Crystal & System & Functional & Remark & Result \\
\hline
low-density non-crystalline InGaZnO₄ (mass density 4.75 g/cm³) & O atom (bonded to 2 In and 1 Ga; 3.34 Å from the defect) at interstitial H (charge -1; as a hydroxyl; nearest metals Ga at 2.4 Å, Zn at 2.6 Å, In at 2.6 Å, Ga at 3.0 Å and Ga at 3.1 Å) & r2SCAN & such values missed their lab check; a learned potential made the glass; metals trap two of the electrons, and in HSE06 such forms are almost never as stable as charge +1; includes a lasting rearrangement of the glass & electric quadrupole coupling constant C_Q of the O-17 nucleus 5.84 MHz; quadrupole asymmetry parameter η 0.46 \\
(101)-oriented α-cristobalite SiO₂ with a single-silanol surface concentration of 4.9 × 10¹⁴ cm⁻² & C atom (in C3H8ClOSi; bonded to 3 H and C) of the adsorbed product of the step O-Si(nPr)Cl2* + H2O → O-Si(nPr)Cl(OH)* + HCl (earlier: Si(nPr)Cl3 binds at O-H and loses Cl as HCl), θ = 0.61 nm⁻² & HSE06 ΔSCF on r2SCAN+rVV10 geometries & not checked against measurements; the product may have lower forms & core-level C 1s binding-energy shift (relative to C bonded to 3 H and C in gaseous Si(nPr)Cl3) -0.84 eV \\